According to PBEsol ΔSCF on r2SCAN+rVV10 geometries, a Cl atom (bonded to Zr, and to Rh of the surface; one of 4 alike) of intact adsorbed ZrCl4 on clean Rh(111) (coverage 1.01 × 10¹⁴ cm⁻²) (remark: not checked against measurements) has a Cl 2p3/2 core-electron binding energy shift (ΔCEBE) relative to Cl bound to Zr in an isolated ZrCl$_4$ molecule once the adsorbate-free substrate's work function is added of -2.35 eV. According to HSE06 ΔSCF on r2SCAN+rVV10 geometries, a Cl atom (in Cl3HOTa; bonded to Ta) of the adsorbed product of the step O-TaCl4* + H2O → O-TaCl3(OH)* + HCl (earlier: TaCl5 binds at O-H and loses Cl as HCl) on InGaZnO$_4$ (amorphous, 6.9 surface OH per nm²) (coverage 0.86 × 10¹⁴ cm⁻²) (remark: not checked against measurements; one small patch, and a learned potential made the glass; the surface is metastable, as it has a lower form; the product may have lower forms) has a Cl 2p3/2 CLS w.r.t. site-averaged Ta-bound Cl in TaCl$_5$(g) of -1.88 eV. At the HSE06 ΔSCF on r2SCAN+rVV10 geometries level, a Cl atom (in Cl3Hf; bonded to Hf, and to Hf of the surface; Cl-Hf 2.50 Å, Cl-surface Hf 2.69 Å) of the adsorbed product of the step O-H* + HfCl4 → O-HfCl3* + HCl on hydroxylated monoclinic HfO$_2$(-111) surface (2.3 terminal OH/nm², 2.3 bridging OH/nm²) (coverage 0.76 × 10¹⁴ cm⁻²) (remark: not checked against measurements; the product may have lower forms) shows a chemical shift ΔE$_b$ of the chlorine 2p3/2 binding energy relative to chlorine bonded to hafnium in HfCl$_4$ vapour of -2.19 eV. At the PBEsol ΔSCF on r2SCAN+rVV10 geometries level, a Cl atom (bonded to 3 Ru of the surface) of reacted HCl (split into Cl (on Ru) and H (on Ru)) on clean Ru(0001) (coverage 0.99 × 10¹⁴ cm⁻²) (remark: not checked against measurements; other products may be lower) shows a Cl 2p3/2 core-electron binding energy shift (ΔCEBE) relative to Cl bound to H in an isolated HCl molecule once the adsorbate-free substrate's work function is added of -3.24 eV. At the HSE06 ΔSCF on r2SCAN+rVV10 geometries level, a Cl atom (bonded to Al; accepting an H bond from O) of intact adsorbed AlMe2Cl on SiO$_2$ (amorphous, 4.1 surface OH per nm²) (coverage 0.69 × 10¹⁴ cm⁻²) (remark: not checked against measurements; one small patch, and a learned potential made the glass; the surface is metastable, as it has a lower form) shows a core-level Cl 2p3/2 binding-energy shift (relative to Cl bonded to Al in gaseous AlMe2Cl) of -1.07 eV. According to RPBE ΔSCF on r2SCAN+rVV10 geometries, a Cl atom (bonded to Al and 2 Ru of the surface) of reacted MoCl5 (split into Cl4Mo (on Al and Ru) and Cl (on Al and Ru)) on clean (110)-oriented RuAl surface (coverage 1.00 × 10¹⁴ cm⁻²) (remark: not checked against measurements; other products may be lower) has a Cl 2p3/2 core-electron binding energy shift (ΔCEBE) relative to Cl bound to H in an isolated HCl molecule once the adsorbate-free substrate's work function is added of -3.82 eV. According to PBEsol ΔSCF on r2SCAN+rVV10 geometries, a Cl atom (bonded to 3 Cu of the surface) of reacted SiMeCl3 (split into CH3Cl2Si (on Cu) and Cl (on Cu)) on clean Cu(111) (coverage 1.14 × 10¹⁴ cm⁻²) (remark: not checked against measurements; other products may be lower) has a core-level Cl 2p3/2 binding-energy shift (relative to Cl bonded to Si in gaseous SiMeCl3, after adding the adsorbate-free surface's work function) of -2.98 eV. At the HSE06 ΔSCF on r2SCAN+rVV10 geometries level, a Cl atom (in Cl3Ge; bonded to Ge; one of 2 alike) of reacted GeCl4 (split into Cl3Ge (on Al and O) and Cl (on Al)) on clean α-Al$_2$O$_3$(0001) (coverage 0.73 × 10¹⁴ cm⁻²) (remark: not checked against measurements; other products may be lower) shows a chemical shift ΔE$_b$ of the chlorine 2p3/2 binding energy relative to chlorine bonded to germanium in GeCl$_4$ vapour of -1.49 eV.